Calculated properties

Task: estimate the r²SCAN result for YZn4Si2 (space group Cmmm).
Answer: (ρλ)_max (worst transport axis) 22.6 ×10⁻¹⁶ Ω m²

Q: What does r²SCAN give for GdCuSi<sub>2</sub> (space group Cmcm)?
A: The (ρλ)_max (worst transport axis) is 29.7 ×10⁻¹⁶ Ω m².

Task: estimate the r²SCAN result for Ti<sub>4</sub>V<sub>3</sub>Co<sub>5</sub> (space group Amm2).
Answer: (ρλ)_max (worst transport axis) 28.7 ×10⁻¹⁶ Ω m²

Task: estimate the r²SCAN result for Zr<sub>2</sub>N (space group P4<sub>2</sub>/mnm).
Answer: (ρλ)_max (worst transport axis) 24.6 ×10⁻¹⁶ Ω m²

Task: estimate the r²SCAN result for Pd<sub>5</sub>Cu<sub>2</sub>Au (space group I4/mmm).
Answer: (ρλ)_max (worst transport axis) 8.84 ×10⁻¹⁶ Ω m²

Q: What does r²SCAN give for CaPdGa<sub>11</sub> (space group C2/m)?
A: The (ρλ)_max (worst transport axis) is 15.8 ×10⁻¹⁶ Ω m².

Q: What does r²SCAN give for Y<sub>2</sub>FeCo<sub>3</sub>Si<sub>4</sub> (space group P-4m2)?
A: The (ρλ)_max (worst transport axis) is 18.1 ×10⁻¹⁶ Ω m².

Q: What does r²SCAN give for Sr3Pt2 (space group R-3)?
A: The (ρλ)_max (worst transport axis) is 50.6 ×10⁻¹⁶ Ω m².

Task: estimate the r2SCAN+rVV10 result for NbRhTe<sub>2</sub> (space group P2<sub>1</sub>/c).
Answer: (ρλ)_max (worst transport axis) 153 ×10⁻¹⁶ Ω m²

Task: estimate the r²SCAN result for Ni<sub>5</sub>PtZn<sub>2</sub> (space group Cmmm).
Answer: (ρλ)_max (worst transport axis) 9.86 ×10⁻¹⁶ Ω m² and spin polarization of the current 26 %

Task: estimate the r²SCAN result for V<sub>2</sub>Ru<sub>3</sub>Rh<sub>3</sub> (space group Pmmm).
Answer: (ρλ)_max (worst transport axis) 9.01 ×10⁻¹⁶ Ω m² and spin polarization of the current -5 %

Q: What does r²SCAN give for Y<sub>4</sub>Ni<sub>3</sub>Pt (space group Pm)?
A: The (ρλ)_max (worst transport axis) is 25.5 ×10⁻¹⁶ Ω m².

Task: estimate the r²SCAN result for Au<sub>2</sub>Bi (space group I4/mmm).
Answer: (ρλ)_max (worst transport axis) 12.4 ×10⁻¹⁶ Ω m²

Q: What does r²SCAN give for AgIn2Ga (space group P4/mmm)?
A: The (ρλ)_max (worst transport axis) is 12.9 ×10⁻¹⁶ Ω m².

Task: estimate the r²SCAN result for La<sub>2</sub>IrAgIn (space group P2<sub>1</sub>/m).
Answer: (ρλ)_max (worst transport axis) 37.1 ×10⁻¹⁶ Ω m²

Task: estimate the r²SCAN result for Mg<sub>2</sub>Ag<sub>4</sub>In<sub>3</sub> (space group R-3m).
Answer: (ρλ)_max (worst transport axis) 17.0 ×10⁻¹⁶ Ω m²